First-principles data

Interstitial Ti at the Lomer edge dislocation in Si (Fd-3m) (Burgers vector 1/2⟨110⟩, line along ⟨110⟩, glide plane (001), core structure: 5/7 ring, one defect per 15.4 Å of line) was studied in HSE06 on r²SCAN geometries (remark: the same calculation in r2SCAN missed its lab check; the clean core has a lower form, which was corrected for; the crystal between the cell's cores is strongly sheared), where its defect–dislocation binding energy at E_F = E_V + 0.23 eV, positive for attraction equals 0.37 eV and its defect–dislocation binding energy at E_F = E_V + 0.93 eV, positive for attraction equals 0.56 eV.